Simulation summary

Ir3PtSn4 (space group P21/c) by DFT (r2SCAN) => ρ_calc 13.18 g/cc, energy above the convex hull of competing phases -3 meV atom⁻¹, cohesive energy 5.36 eV atom⁻¹, density of states at the Fermi level 0.38 per eV per atom
Ga₂S₃ (space group P321, trigonal) by vdW-DF3-opt2 => ρ_calc 3.71 g/cc, energy above the convex hull of competing phases 66 meV atom⁻¹ [experimental value: Ga2S3 (Cc): density = 3.6 g/cm³]
Ba2Ir3O8 (space group C2/m) by DFT (r2SCAN) => ρ_calc 8.27 g/cc, energy above the convex hull of competing phases 42 meV atom⁻¹, cohesive energy 5.29 eV atom⁻¹
Bi2Mn(TeO6)(SeO4)2 (space group P-31c) by r²SCAN+rVV10 => ρ_calc 5.81 g/cc, energy above the convex hull of competing phases 53 meV atom⁻¹, cohesive energy 3.95 eV atom⁻¹
As₂BeSi (space group Pna2₁, orthorhombic) by r²SCAN+rVV10 => ρ_calc 4.13 g/cc, energy above the convex hull of competing phases 13 meV atom⁻¹, cohesive energy 3.99 eV atom⁻¹
Al₇Cs₂Ge₃Ir₄Ru₈Si₂ (space group I4/mmm, tetragonal) by DFT (r2SCAN) => ρ_calc 7.99 g/cc, energy above the convex hull of competing phases 84 meV atom⁻¹, cohesive energy 5.49 eV atom⁻¹, density of states at the Fermi level 0.52 per eV per atom
BrPPd₂ (space group P-4m2, tetragonal) by hybrid DFT (HSE06) => ρ_calc 6.67 g/cc, energy above the convex hull of competing phases 163 meV atom⁻¹
Bi₂Pt₈Sc₂Si₃ (space group Cmce, orthorhombic) by DFT (r2SCAN) => ρ_calc 13.18 g/cc, energy above the convex hull of competing phases 176 meV atom⁻¹, cohesive energy 5.54 eV atom⁻¹, density of states at the Fermi level 0.28 per eV per atom